DFT results

- Mo(CH2CHCH2)Cp(CO)2 adsorbed on Mo(110): rev-vdW-DF2 change in zero-point energy upon adsorption -0.19 eV, Bader net charge Q_ads -2.70 e, ΔWF on adsorption, 1.75 nm² per adsorbate -0.80 eV, harmonic ν_max of the adsorbate 3161 cm⁻¹